Within r2SCAN on r2SCAN+rVV10 geometries, an O atom (in ClMoO2; bonded to Mo, and to In of the surface; one of 2 alike) of the adsorbed product of the step O-H* + MoO2Cl2 → O-MoO2Cl* + HCl on hydroxylated (111) surface of bixbyite-type In<sub>2</sub>O<sub>3</sub> with a bridging OH coverage of 3.4 nm⁻² (coverage = 0.56/nm2) (remark: the product may have lower forms) is found to have a ground-state Bader charge of O of -0.94 e.

Within r²SCAN, interstitial F in α-quartz SiO2 (P3221) (charge +1) (remark: metastable, as the same atoms form a lower defect; a lower, rearranged state exists) is found to have an atoms-in-molecules (AIM) charge of one oxygen atom 3.8 Å from the defect's center of -1.59 e.

Within r²SCAN, the N–H complex (N<sub>O</sub>–H<sub>i</sub>) in Cu<sub>2</sub>O (cuprous oxide) (Pn-3m, no. 224) (charge 0, atom: O with 4 Cu at 1.83 to 1.87 Å, 3.3 Å from the defect) is found to have a ground-state Bader charge of O of -1.11 e and a defect-induced change in the Bader charge on oxygen of -0.01 e.

A Sb substitutional on Si (Sb<sub>Si</sub>) in sinoite (disilicon dinitride oxide) (charge state +1) was studied in r²SCAN, where its atoms-in-molecules (AIM) charge of one oxygen atom 3.3 Å from the defect's center equals -1.64 e and its atoms-in-molecules (AIM) charge of one nitrogen atom 3.5 Å from the defect's center equals -2.31 e.

A surface O atom (bonded to H, and to C of the adsorbate; donating an H bond to O; 2.0 Å above the adsorbate-free surface's top heavy atom) beside reacted butanal (turned into C4H9O2 (with OH from the slab, on Ti)) on TiN(111) with a complete O monolayer at the would-be N positions and 1/3 ML of H bound to O (coverage = 1.08/nm2) was studied in r2SCAN on r2SCAN+rVV10 geometries (remark: an idealized termination; other products may be lower), where its ground-state Bader charge of O equals -1.21 e.

Within r2SCAN on r2SCAN+rVV10 geometries, an O atom (bonded to 2 Al and 2 Ru of the surface) of reacted NO (split into N (on Al and Ru) and O (on Al and Ru)) on bare RuAl (110) substrate (coverage = 1.00/nm2) (remark: other products may be lower) is found to have a ground-state Bader charge of O of -1.44 e, a Bader atomic charge q(O) in the core-hole final state, hole charge counted of -0.93 e and a Bader electrons gained by the adsorbate upon core-hole creation (overestimates the charge transfer) of 0.52.

The Al–H complex (Al<sub>Hf</sub>–H<sub>i</sub>) in ordered Hf<sub>0.5</sub>Zr<sub>0.5</sub>O<sub>2</sub> (Pc, no. 7) (polar orthorhombic phase, Hf and Zr in alternate (001) planes, charge 0, atom: O with 1 H at 0.98 Å, 1 Al at 1.97 Å, 1 Hf at 2.42 Å and 1 Zr at 2.43 Å, 1.0 Å from the defect) was studied in r²SCAN, where its ground-state Bader charge of O equals -1.45 e and its defect-induced change in the Bader charge on oxygen equals -0.13 e.

Within r²SCAN, the Ga–O complex (Ga<sub>Al</sub>–O<sub>N</sub>) in wurtzite aluminum nitride (charge -1, atom: O with 3 Al at 1.76 to 1.83 Å, part of the defect) is found to have a ground-state Bader charge of O of -1.75 e.

The Cu–vacancy complex (Cu<sub>Zn</sub>–V<sub>O</sub>) in zincite (zinc oxide) (charge -1, atom: O with 3 Zn at 1.95 Å and 1 Cu at 2.16 Å, 2.2 Å from the defect) was studied in r²SCAN, where its ground-state Bader charge of O equals -1.25 e and its defect-induced change in the Bader charge on oxygen equals 0.02 e.

Within r²SCAN, the Cl–H complex (Cl<sub>O</sub>–H<sub>i</sub>) in monoclinic zirconia (defect charge +2, O site with CN = 3, host d(O–Zr) = 2.05–2.16 Å) is found to have an atoms-in-molecules (AIM) charge of one oxygen atom 4.1 Å from the defect's center of -1.29 e, an atoms-in-molecules (AIM) charge of one zirconium atom 4.2 Å from the defect's center of 2.61 e, an atoms-in-molecules (AIM) charge of one zirconium atom 4.5 Å from the defect's center of 2.66 e and an atoms-in-molecules (AIM) charge of one oxygen atom 6.1 Å from the defect's center of -1.33 e.

N in an interstitial position (N<sub>i</sub>) in m-hafnium oxide (charge state +3) was studied in r²SCAN, where its atoms-in-molecules (AIM) charge of one oxygen atom 3.3 Å from the defect's center equals -1.35 e, its atoms-in-molecules (AIM) charge of one oxygen atom 4.2 Å from the defect's center equals -1.32 e and its atoms-in-molecules (AIM) charge of one oxygen atom 4.4 Å from the defect's center equals -1.31 e.

Within r²SCAN, the O–P complex (O<sub>N</sub>–P<sub>Si</sub>) in beta-silicon nitride (charge -2, on the N site with 3 Si at 1.73 Å, atom: O with 2 Si at 1.63 Å, part of the defect) is found to have a ground-state Bader charge of O of -1.63 e.

Within rev-vdW-DF2, the O penetration TS at CoSi<sub>2</sub>(111) (Si-terminated) (weakest-bound O_ads of 2 per cell (4.0 atoms nm⁻²), between its minimum-energy sites on the surface and in the first 2.58 Å below, coadsorbates staying on the surface) (remark: a whole plane shifted sideways, so it may depend on the slab's size; the saddle leads to a state with another adatom moved) is found to have a Bader charge of the oxygen atom of -1.55 e.

A surface O atom (bonded to 3 Mo, and to Si of the adsorbate; 0.3 Å above the adsorbate-free surface's top heavy atom) beside reacted SiMe3(OMe) (split into C3H9Si (on O) and CH3O (on Mo)) on Mo(110) with one threefold-site O atom per two top-layer Mo atoms (2×1 periodicity) (coverage = 0.89/nm2) was studied in r2SCAN on r2SCAN+rVV10 geometries (remark: other products may be lower), where its ground-state Bader charge of O equals -1.43 e and its Bader atomic charge q(O) in the core-hole final state, hole charge counted equals -0.91 e.

An O atom (bonded to 1 Hf at 2.04 Å and 3 Ti at 2.13 to 2.14 Å; 1.2 Å outside the electrode's outer plane that the polarization points towards) in a stack of TiN(111)/orthorhombic Hf<sub>0.5</sub>Zr<sub>0.5</sub>O<sub>2</sub>/TiN(111) stack with 5.6 additional O atoms per nm² was studied in r²SCAN (remark: one small model of the interface; the oxide has a head-to-head domain wall), where its ground-state Bader charge of O equals -1.39 e.

Within r²SCAN, an added O atom (bonded to 6 Ti at 2.14 to 2.23 Å; 4.2 Å into the electrode from the electrode's outer plane against the amorphous HfO2) at O on N's site (4.2 Å into the electrode from the electrode's outer plane against the amorphous HfO2) in a stack of amorphous HfO<sub>2</sub>/amorphous SiO<sub>2</sub> stack sandwiched between TiN(001) electrodes with 1.7 additional oxygen atoms/nm² (remark: one small model of the interface) is found to have a ground-state Bader charge of O of -1.47 e.

Within r²SCAN, an extra O atom in amorphous Ru50Ta50 (in one cell, at the most stable site, with nearby atoms Ta 2.04, Ta 2.10, Ta 2.11, Ta 2.13 Å away) (remark: a learned potential made the glass) is found to have a Bader effective charge of O of -1.33 e, an estimated oxygen partial volume v_O of 6.6 Å3 and a max. host atom displacement (Ru moves most) of 0.18 angstrom.

An O atom (bonded to C and Hf, and to Al of the surface; O-C 1.42 Å, O-Hf 2.23 Å, O-surface Al 1.78 Å) of intact adsorbed Hf(OMe)4 on OH-terminated amorphous Al<sub>2</sub>O<sub>3</sub> (7.2 OH nm⁻²) (coverage = 0.90/nm2) was studied in r2SCAN on r2SCAN+rVV10 geometries (remark: one small patch, and a learned potential made the glass; the surface is metastable, as it has a lower form; partly dissociated, with a bond stretched by over 18%; a bond of the surface opens), where its ground-state Bader charge of O equals -1.36 e, its Bader atomic charge q(O) in the core-hole final state, hole charge counted equals -0.78 e and its Bader electrons gained by the adsorbate upon core-hole creation (overestimates the charge transfer) equals 0.14.

Within r2SCAN on r2SCAN+rVV10 geometries, an O atom (bonded to Mo, and to 2 Cu of the surface) of intact adsorbed MoO2Cl2 on clean Cu(111) surface (coverage = 1.14/nm2) (remark: partly dissociated, with a bond stretched by over 18%; at best metastable, as a reacted form is lower) is found to have a ground-state Bader charge of O of -0.95 e, a Bader atomic charge q(O) in the core-hole final state, hole charge counted of -0.69 e and a Bader electrons gained by the adsorbate upon core-hole creation (overestimates the charge transfer) of 0.84.

Within r2SCAN on r2SCAN+rVV10 geometries, an O atom (bonded to C; O-C 1.14 Å; one of 3 alike) of intact adsorbed Mo(CO)6 on bare Ir(111) (coverage 0.98 per nm²) (remark: at best metastable, as a reacted form is lower; a charge-transfer final state, so the main line may lie higher) is found to have a Bader atomic charge q(O) in the core-hole final state, hole charge counted of -0.71 e and a Bader electrons gained by the adsorbate upon core-hole creation (overestimates the charge transfer) of 0.83.

An O atom (bonded to C; one of 2 alike) of intact adsorbed CoCp(CO)2 on bare NiAl (110) substrate (coverage = 1.08/nm2) was studied in r2SCAN on r2SCAN+rVV10 geometries, where its ground-state Bader charge of O equals -1.18 e, its Bader atomic charge q(O) in the core-hole final state, hole charge counted equals -0.77 e and its Bader electrons gained by the adsorbate upon core-hole creation (overestimates the charge transfer) equals 0.91.

an additional O atom in a-WSi<sub>2</sub> (in one simulation cell, at the energetically most favorable site, 1.76, 1.77 and 1.77 Å from neighboring Si atoms) was studied in r²SCAN (remark: a learned potential made the glass), where its Bader effective charge of O equals -1.74 e, its estimated oxygen partial volume v_O equals 2.5 Å3 and its max. host atom displacement (W moves most) equals 0.21 angstrom.

An O atom (bonded to B and C; one of 3 alike) of gaseous trimethoxyborane (B(OMe)3) (molecule in vacuo) was studied in r2SCAN on r2SCAN+rVV10 geometries, where its ground-state Bader charge of O equals -1.37 e and its Bader atomic charge q(O) in the core-hole final state, hole charge counted equals -0.76 e.

Within r2SCAN on r2SCAN+rVV10 geometries, an O atom (in ClMoO2; bonded to Mo) of reacted MoO2Cl2 (split into ClMoO2 (on Ge and Si) and Cl (on Si)) on (100)-oriented Si<sub>0.5</sub>Ge<sub>0.5</sub> with a bare surface (tilted dimers, p(2×2) superstructure) (coverage = 0.82/nm2) (remark: one random arrangement of the alloy; other products may be lower; less sure, as electrons probably drifted into a level that the hole pulls down) is found to have a Bader atomic charge q(O) in the core-hole final state, hole charge counted of -0.54 e and a Bader electrons gained by the adsorbate upon core-hole creation (overestimates the charge transfer) of 0.67.

An Y substitutional on Mg (Y<sub>Mg</sub>) in B1 magnesium oxide (charge +1, atom: O with 5 Mg at 2.05 to 2.16 Å and 1 Y at 2.19 Å, 2.2 Å from the defect) was studied in r²SCAN, where its ground-state Bader charge of O equals -1.61 e and its defect-induced change in the Bader charge on oxygen equals 0.06 e.

An O atom (in C5H7CuO2; bonded to C and Cu) of the adsorbed product of the step Cu(acac)2 → Cu(acac)* + acac* on clean Ru(0001) surface (coverage = 0.99/nm2) was studied in r2SCAN on r2SCAN+rVV10 geometries (remark: the product may have lower forms), where its ground-state Bader charge of O equals -1.20 e, its Bader atomic charge q(O) in the core-hole final state, hole charge counted equals -0.75 e and its Bader electrons gained by the adsorbate upon core-hole creation (overestimates the charge transfer) equals 0.88.

Within r2SCAN on r2SCAN+rVV10 geometries, an O atom (bonded to H and C) of gaseous 1-methoxy-2-methyl-2-propanol (Hmmp) (molecule in vacuo) is found to have a ground-state Bader charge of O of -1.15 e and a Bader atomic charge q(O) in the core-hole final state, hole charge counted of -0.78 e.

Within r²SCAN, the vacancy–vacancy complex (V<sub>O</sub>–V<sub>Si</sub>) in HfSiO<sub>4</sub> (hafnium silicate) (I4<sub>1</sub>/amd, no. 141) (charge state -2) is found to have an atoms-in-molecules (AIM) charge of one oxygen atom 5.5 Å from the defect's center of -1.49 e.

Within r2SCAN on r2SCAN+rVV10 geometries, an O atom (bonded to C and Hf; accepting an H bond from O; one of 4 alike) of intact adsorbed Hf(OMe)4 on Si(100)-(2×1), with one OH and one H on each dimer, and every OH on the same side of the row (coverage 0.85 per nm²) is found to have a ground-state Bader charge of O of -1.23 e, a Bader atomic charge q(O) in the core-hole final state, hole charge counted of -0.71 e, a Bader electrons gained by the adsorbate upon core-hole creation (overestimates the charge transfer) of 0.10 and a CLS_max − CLS_min for O 1s over like atoms (initial state) of 0.37 eV.

The Al–H complex (Al<sub>Ti</sub>–H<sub>i</sub>) in anatase (titanium dioxide) (charge state 0) was studied in r²SCAN, where its atoms-in-molecules (AIM) charge of one oxygen atom 1.0 Å from the defect's center equals -1.38 e, its atoms-in-molecules (AIM) charge of one oxygen atom 1.6 Å from the defect's center equals -1.27 e, its atoms-in-molecules (AIM) charge of one oxygen atom 2.1 Å from the defect's center equals -1.26 e, its atoms-in-molecules (AIM) charge of one oxygen atom 2.3 Å from the defect's center equals -1.26 e, its atoms-in-molecules (AIM) charge of one oxygen atom 2.6 Å from the defect's center equals -1.27 e and its atoms-in-molecules (AIM) charge of one titanium atom 2.7 Å from the defect's center equals 2.32 e.

An O atom (bonded to 4 Hf at 2.10 to 2.22 Å; 3.2 Å from the defect's centre; 4.3 Å into the monoclinic HfO2(010) from the electrode's outer plane) at interstitial O (1.5 Å into the monoclinic HfO2(010) from the electrode's outer plane) in a stack of W(110)/m-HfO<sub>2</sub>(010)/W(110) stack with 5.6 extra O atoms per nm² was studied in r²SCAN (remark: one small model of the interface), where its ground-state Bader charge of O equals -1.39 e and its change in the atom's electron count on creating its core hole, for bands within about 1 eV of the Fermi level equals 0.00.

Within r²SCAN, an O atom (bonded to 2 Ti at 1.76 to 2.13 Å and 1 Hf at 2.09 Å; 3.1 Å from the defect's centre; 2.0 Å into the monoclinic HfO2(010) from the electrode's outer plane) at Si on Hf's site (3.4 Å into the monoclinic HfO2(010) from the electrode's outer plane) in a stack of stack of HfO<sub>2</sub> (monoclinic, (010) orientation) between TiN(001) electrodes with its oxygen content raised by 7.5 atoms/nm² (remark: one small model of the interface) is found to have a ground-state Bader charge of O of -1.11 e and a change in the atom's electron count on creating its core hole, for bands within about 1 eV of the Fermi level of 0.00.